DFT results

According to r2SCAN+rVV10, a free-standing (001) film of 6 cation layers cut from antipolar orthorhombic (Pbca) HfO2 (indexed on a 10.0 × 5.2 × 5.0 Å cell, bare, doped with 2 Gd for Hf and 1 O vacancy per 52 Å² cell, dopants in the middle layers) (remark: not checked against measurements) has a mean effective coordination number of Gd of 6.9, a mean bond length of Gd of 2.297 Å, a mean Bader charge of Gd of 2.12 e, a shortest distance from Gd to Gd of 4.01 Å, a shortest distance from Gd to O vacancy of 2.14 Å and a mean change in the bond vectors far from the dopants of 0.16 Å.